{"compound": "Ti3MoPb2", "space_group": "Cmmm", "method": "DFT-LDA", "calculated band gap [eV]": 0.0}
{"compound": "CO2", "space_group": "R-3m", "system": "external pressure of 1.5 GPa", "method": "DFT-LDA", "median energy of the optical transitions [eV]": 9.289}
{"compound": "YScAl2N4", "space_group": "I-4m2", "method": "optB86b-vdW", "calculated smallest direct gap [eV]": 1.014}
{"compound": "tetragonal Pb3O4", "system": "under uniaxial strain of -2.4% in the [110] direction", "method": "r2SCAN meta-GGA", "electron effective mass [m_e]": 0.38}